DFT results

Compound, Case, Method, C-H distance in the transition state (breaking bond) [Å], Magnitude of the transition state's imaginary frequency (rigid slab) [cm-1], Net Bader charge on the adsorbate in the transition state [e], Zero-point correction to the forward barrier [eV]
reaction Rh(cod)(Cp)* → Rh(cyclo[CCHCHCHCH])(cod)* + H* on Rh(211) precovered with 7.9 NH per nm², "1.78 nm² cell, cod: 1,5-cyclooctadiene", rev-vdW-DF2, 1.52, 810, -0.15, -0.15
dissociation of adsorbed CH₃C(O)₂CHC(CH₂)O into adsorbed CH₃C(O)₂CHC(CH)O and H on Ir(100), -, rev-vdW-DF2, 1.49, 780, -1.31, -0.15
reaction MoO2(acac)2* → MoO2(CH3C(O)CHC(CH2)O)(acac)* + H* on Mo(321) precovered with 5.4 Si per nm², "1.67 nm² cell, acac: acetylacetonate", rev-vdW-DF2, 1.55, 1018, -2.35, -0.21
reaction Ru(tmm)(CO)3* → Ru(CH2C(CH)CH2)(CO)3* + H* on Ru(10-15) precovered with 11.8 H per nm², "1.69 nm² cell, tmm: trimethylenemethane", rev-vdW-DF2, 1.63, 799, -1.23, -0.15